Calculated properties

Q: What does r2SCAN on HSE06 geometries give for a pair made of an oxygen-site vacancy and substitutional gallium on the zirconium site in monoclinic ZrO₂ (charge 0, spin 1/2, on the O site with 3 Zr at a mean 2.09 Å, about C1 symmetry, nucleus: Zr with 6 O at 2.04 to 2.28 Å, 3.48 Å from the atom with the most spin) (remark: not checked against measurements; this charge is never the stable one)?
A: The ⁹¹Zr quadrupole coupling constant CQ is -52.9 MHz.